Within r2SCAN+rVV10, F-43m InP(110) on P-4m2 AlInAs2(100) [zincblende (110)], fit 3 is found to have a separation work of 1.03 J/m^2, a minimum distance across the interface of 2.35 Å and an interface dipole of -0.09 eV. Within r2SCAN+rVV10, RuAl(110) on W2B(101) (CuAl2 structure) is found to have an ideal work of separation (W_sep) of 4.80 J/m^2, an adhesion energy Wad (capped at twice the metal's surface energy) of 4.80 J/m^2, a θc of 39 degrees and a metal–substrate distance of 2.02 Å. Within r2SCAN+rVV10, the ScPt(110)/ZnGa₂O₄(110) interface (remark: this method failed a lab check: work of separation) is found to have a separation work of 2.96 J/m^2. Within r2SCAN+rVV10, Fe(110) on top of Ca-terminated CaZrO₃(010) (remark: this method failed a lab check: a work of adhesion's change between two substrates) is found to have an ideal work of separation (W_sep) of 1.45 J/m^2, an adhesion energy Wad (capped at twice the metal's surface energy) of 1.45 J/m^2 and a θc of 119 degrees. Within r2SCAN+rVV10, the CrN(100)/CuCrO₂(11̄02) interface is found to have a separation work of 2.54 J/m^2, a minimum interfacial distance of 1.96 Å and an interface dipole of -0.19 eV. the Zr₃AlN(021)/NdN(100) interface was studied in r2SCAN+rVV10 (remark: this method failed a lab check: work of separation), where its separation work equals 2.02 J/m^2. Within r2SCAN+rVV10, the Al(100)/GeAsSe(001) interface (remark: this method failed a lab check: work of separation) is found to have a separation work of 0.43 J/m^2. Ru(0001) on top of B-terminated NbB₂(0001) was studied in r2SCAN+rVV10, where its ideal work of separation (W_sep) equals 5.07 J/m^2, its adhesion energy Wad (capped at twice the metal's surface energy) equals 5.07 J/m^2, its θc equals 56 degrees and its metal–substrate distance equals 1.86 Å. Within r2SCAN+rVV10, Pm-3m MgPd(110) on I4/mcm Zr2Ni(211) is found to have a separation work of 2.97 J/m^2, a minimum interfacial distance of 2.53 Å and a Φ(MgPd) − Φ(Zr₂Ni) of 0.17 eV. Within r2SCAN+rVV10, P63/mcm Sc5Si3(0001) on P41212 Ti5Si4(100) is found to have a separation work of 2.94 J/m^2, a minimum interfacial distance of 2.45 Å and a Φ(Sc₅Si₃) − Φ(Ti₅Si₄) of -1.31 eV. Cr(110) on top of AlN(101̄0) was studied in r2SCAN+rVV10 (remark: this method failed its lab check), where its ideal work of separation (W_sep) equals 2.73 J/m^2, its adhesion energy Wad (capped at twice the metal's surface energy) equals 2.73 J/m^2 and its θc equals 97 degrees. Within r2SCAN+rVV10, the Bi₃Se₄(0001)/SnSe₂(0001) interface (remark: this method failed a lab check: work of separation) is found to have a separation work of 0.23 J/m^2.